Computed values

r²SCAN run on cubic Mn₂Co₂₁B₆ (space group #225), substitutional aluminum impurity at the boron site, 1 of 6 replaced finished: substitutional energy = 2.1 eV
r²SCAN run on rhombohedral Sn₃Si₄Ge₇ (space group #146), substitutional arsenic impurity at the germanium site (site 2 of 3), 1 of 14 replaced (remark: doubtful: the k-mesh, or the interpolation on it, may be too coarse) finished: substitutional energy = 0.5 eV